First-principles data

- Cl2 I1 Tl3 (space group P-6m2), (11-20)-oriented surface, 4.6 Å film: LDA (remark: doubtful: it includes the strain energy of another functional's geometry) specific surface energy 0.15 J/m²
- Cr1 Sn2 (space group P6222): PET-OMat-S (machine-learned potential) softest optical mode frequency at q = 0 (negative if unstable) 31.42 1/cm
- C1 N2 Nb1 W2 (space group C2): r2SCAN V/N 10.5 Å^3/atom
- Cd2Zn3S4Se (space group R3m), As substituting for S (site 1 of 4), 6.25% As: r2SCAN unit-cell edge length a 3.968 angstrom, unit-cell edge length c 49.66 angstrom, average nearest-neighbor distance at the 4-coordinate dopant site 2.523 angstrom, relative change in volume per atom 0.536 %